Compound; Space group; Method; Remark; ΔH_f [eV atom⁻¹]
TiInO3; R3c; r2SCAN+rVV10; doubtful: it includes the strain energy of another functional's geometry; -2.47
orthorhombic C1 Hf1 N3 Nb3; No. 38; DFT (PBE); doubtful: it includes the strain energy of another functional's geometry; -1.12
tetragonal Ba2 O6 Ti1 Zr1; No. 123; SevenNet-l3i5 (machine-learned potential); -; -3.14
trigonal O2 Sr3 Te1; No. 164; WC; -; -2.22